crystal & space group & functional & result \\
\hline
ZnAlCl4 & #147 & r2SCAN & D_calc 2.31 g/cm3; energy above the convex hull of competing phases 21 meV per atom; cohesive energy E_c 3.22 eV/atom \\
KPd3Bi4 & P-3m1 & r2SCAN & D_calc 9.15 g/cm3; cohesive energy E_c 3.10 eV/atom; density of states at the Fermi level 0.441 per eV per atom \\